DFT (LDA) predicts that polar Pca2₁ ZrO$_{2}$ with cation-site fractions of 6.25% La and 3.12% Mo (at zero stress, single quasirandom Zr$_{29}$La$_{2}$MoO$_{64}$ supercell without domain walls, tensor axes: 1 long axis, 3 along P (P = 0 in fluorite)) (remark: not checked against measurements) has a C$_{44}$ of 81 GPa, a C$_{55}$ of 81 GPa and a C$_{66}$ of 115 GPa.
DFT (r2SCAN) predicts that a Zn atom (neighbours O at 1.94, 1.95 and 1.97 Å; H at 1.78 Å; nearest metal Zn at 2.97 Å; 1.78 Å from the defect) at an O vacancy holding two H (charge 0; as two H on metals; the missing O was bonded to 2 In and 2 Zn; nearest metals In at 2.1 Å, Zn at 2.2 Å, Zn at 2.3 Å, In at 2.3 Å and Zn at 3.3 Å) in amorphous In-Zn-O with In:Zn = 2:1 (remark: such values missed their lab check; a learned potential made the glass) has a C_Q(⁶⁷Zn) of 29.1 MHz and an asymmetry parameter of the nuclear quadrupole interaction of 0.56.
hybrid DFT (HSE06) gives a Si dangling bond (backed by three Si, a model of the Pb1 centre) near the interface of SiO$_{2}$ on a Si(001) substrate (0.6 Å into the Si from interface 2, total charge 0, reaction: Si• + H2 → Si-H + H) (remark: one path at one site in one model; the products have a lower arrangement; this method missed its lab check) an E$_{FS}$ − E(DB⁰) − E(H$_{2}$, gas) of 1.15 eV.
DFT (r2SCAN) predicts that an O atom (bonded to 4 In; 3.00 Å from the defect) at an O vacancy holding one H (charge +1; as H on metal; the missing O was bonded to 3 In and 1 Zn; nearest metals In at 1.9 Å, In at 2.5 Å, Zn at 2.6 Å, In at 2.7 Å and In at 3.3 Å) in amorphous InGaZnO_x (In/Ga/Zn molar ratio 2/1/1) (remark: such values missed their lab check; a learned potential made the glass; includes a lasting rearrangement of the glass) has a ¹⁷O NMR quadrupolar coupling parameter C_Q of -2.74 MHz and an asymmetry parameter of the nuclear quadrupole interaction of 0.54.
RPBE gives a 5-atom Ru cluster on bare θ-TaN(0001), ending in Ta (unreacted with the surface) (remark: the same calculation in r2SCAN+rVV10 missed its lab check; a larger cell may hold a lower, longer shape) an energy of the heaped or upright form less the flat-lying form of 2.99 eV.
r2SCAN+rVV10 predicts that the reaction [C2H5O]* + HfCl4 → Cl* + [C2H5O]HfCl3 at a full inhibitor layer of ethanol (bound by EtOH → C2H5O* + ½ H2; 6.7 per nm²) on clean W(110) surface (simulation cell cross-section 1.48 nm²) (remark: not checked against measurements) has a reaction energy from the separated reactants to the adsorbed products of -1.06 eV.
optB88-vdW//rev-vdW-DF2 predicts that the reaction Ru(C2H5)* + H* → Ru* + C2H6* on Ru(10-15) (remark: this method puts whole depositions too far uphill) has a ΔE$_{r}$ (each adsorbed species calculated separately) of 0.34 eV.
r2SCAN+rVV10 gives a $\mathrm{Ni_{In}}$ center in InAs a minimum Ni–As interatomic distance in charge state -1 of 2.37 angstrom and a Ni off-site displacement, q = -1 of 0.07 angstrom.
HSE06 on r2SCAN geometries predicts that an H atom (neighbours Ga at 1.59 Å (which has 4 O); nearest O at 2.51 and 2.52 Å) at an O vacancy holding two H (charge 0; as two H on metals; the missing O was bonded to 1 In and 3 Ga; nearest metals Ga at 2.1 Å, Ga at 2.1 Å, In at 2.3 Å, Ga at 2.8 Å and In at 3.5 Å) in amorphous In-Ga-O with In:Ga = 1:5 (remark: such values missed their lab check, which had only other elements; a learned potential made the glass) has a ²H quadrupole coupling constant C_Q of 0.065 MHz and an asymmetry parameter of the nuclear quadrupole interaction of 0.04.
DFT (r2SCAN) gives polar orthorhombic (Pca21) ZrO$_{2}$ with Mg on 6.25% of the cation sites and compensating vacancies on 3.12% of the O sites (stress-free, single Zr$_{30}$Mg$_{2}$O$_{62}$ special quasirandom structure, lowest-barrier path found without constraints for polarization reversal in 32 formula units) (remark: not checked against measurements) a polarization reversal barrier of 10.8 meV per formula unit.
PBE0-D3(BJ) on r2SCAN+rVV10 geometries gives one CO2 molecule in a-Si:H (10% H, H$_{12}$Si$_{108}$ cell) (lowest-energy solute site in one amorphous cell, centred 2.16 Å from the nearest atom of the solute-free host, minimum solute–host separation r(C–H) = 2.29 Å) (remark: not checked against measurements; a learned potential made the glass; for the intact gas, which may also react with the glass) a gas insertion energy E$_{ins}$ (w.r.t. the free gas, negative for binding) of -0.16 eV.
ωB97X-D3(BJ) gives gaseous Sn(CH2SiMe3)Cl3 (name: trichloro(trimethylsilylmethyl)tin) a distance from central Sn to ligand C of 2.089 angstrom, a distance from central Sn to ligand Cl of 2.302 angstrom, a narrowest C–Sn–Cl angle of 111 degrees, a largest angle subtended at Sn by C and Cl of 115 degrees, a smallest angle subtended at tin by two bonded chlorine atoms of 105 degrees and a largest angle subtended at Sn by two Cl atoms of 106 degrees.
optB88-vdW//PBE0-D3(BJ) gives the gas-phase reaction Al(MeCp)I2 → AlHI2 + cyclo[C(CH2)CHCHCHCH] (remark: the same calculation in ωB97M-V missed its lab check on main-group barriers; the saddle lies below the separated products; a bond opens before this saddle, over an unknown barrier) a ΔH‡(298 K), single step of 162.3 kJ mol⁻¹.
scalar-relativistic LDA predicts that an isolated neutral Ca–Sb atom pair (lowest electronic state found, head-on collision, vs. center-of-mass energy) (remark: not checked against measurements) has a turning-point distance for a collision energy of 1000 eV of 0.603 angstrom and a turning-point distance for a collision energy of 3000 eV of 0.4119 angstrom.
r2SCAN+rVV10 predicts that the band of the symmetric C-H stretch of CH3 bonded to O (2 modes per cell) at the reacting site after the step O-H* + SiPh(OMe)3 → O-SiPh(OMe)2* + MeOH on α-cristobalite SiO2(101) with 4.9 single silanols per nm² (1.6 nm² cell) (remark: not checked against measurements; the product may have lower forms) has an out-of-plane IR intensity per cell of 27 km/mol.
CCSD(T)//ωB97X-D3(BJ) predicts that the gas-phase ion-pair formation e⁻ + Mo(CO)2(CNMe) → Mo(CO)(CNMe)⁻ + CO⁺ + e⁻ (CNMe: methyl isocyanide) (remark: not checked against measurements; some of this molecule's thresholds have a large triples correction) has a thermochemical threshold E$_{th}$(0 K) of 15.19 eV.